## tetragonal EuLiTeF (#129)
r2SCAN results
formation energy per atom: -2.50 eV atom⁻¹

## cubic YFe₂ (#227)
r2SCAN results
remark: doubtful
formation energy per atom: 0.02 eV atom⁻¹

## Ir2CuAl4 (R-3m)
SevenNet-0 (machine-learned potential) results
formation energy per atom: -0.71 eV atom⁻¹

## CoNi3Ge2 (P3m1)
PET-OMat-S (machine-learned potential) results
formation energy per atom: -0.23 eV atom⁻¹

## NbAs (I41md)
PBEsol results
remark: doubtful: it includes the strain energy of another functional's geometry
formation energy per atom: -0.68 eV atom⁻¹

## trigonal MgAs₂O₆ (#162)
PBEsol+D3 results
formation energy per atom: -1.74 eV atom⁻¹

## Ti2ZrRuN4 (P-6m2)
PET-OMat-S (machine-learned potential) results
formation energy per atom: -0.90 eV atom⁻¹

## tetragonal MgTl₂HfTe₄ (#125)
TM results
formation energy per atom: -0.56 eV atom⁻¹

## Bi2FeScO6 (P4/mmm)
SCAN results
remark: doubtful: it includes the strain energy of another functional's geometry
formation energy per atom: -1.71 eV atom⁻¹

## triclinic Cr₂TaNb₂N₅ (#1)
HSE06 results
remark: doubtful: it includes the strain energy of another functional's geometry
formation energy per atom: -0.85 eV atom⁻¹

## monoclinic Ba₃Al₃CdAu₄ (#8)
PET-MAD-S 1.6 (machine-learned potential) results
formation energy per atom: -0.63 eV atom⁻¹

## orthorhombic TiAlSe₃ (#62)
PBEsol results
formation energy per atom: -0.84 eV atom⁻¹

## tetragonal Co₂FeAl₄ (#107)
MACE-MPA-0 (machine-learned potential) results
formation energy per atom: -0.28 eV atom⁻¹

## rhombohedral TlHF₂ (#166)
PBEsol results
formation energy per atom: -1.73 eV atom⁻¹

## rhombohedral AlRhH₆ (#166)
r2SCAN results
formation energy per atom: 0.26 eV atom⁻¹

## rhombohedral VPt₂Al₄ (#166)
vdW-DF2 results
remark: not the ground state; doubtful: it includes the strain energy of another functional's geometry
formation energy per atom: -0.78 eV atom⁻¹